Calculated properties

hatchite (TlAgPbAs2S5) | r2SCAN+rVV10 | total magnetic moment per atom: 0.00 μ_B/atom
hafnium tin oxide (Hf2SnO5) in Pmmn, no. 59 | r2SCAN | total magnetic moment per atom: 0.00 μ_B/atom